SnGaCuSiO6 (space group R3); AM05 (remark: doubtful: it includes the strain energy of another functional's geometry); ΔE_mix vs. R3 CuGaSn2O6 and R3 CuGaSi2O6: -3.133 meV atom⁻¹
(001)-oriented Zn2Fe surface (space group I41/amd), 16.3 Å slab; DFT-HSE06; theoretical bandgap: 0.00 eV